Calculated properties

## BaC2O5 in Pc, gap: HSE06, wavelength: 266, thickness: 500
r2SCAN with independent particles and HSE06's gap, at 266 nm results
refractive index n at 266 nm (below the direct band gap): 1.67
refractive-index anisotropy Δn at 266 nm (when below the direct energy gap): 0.285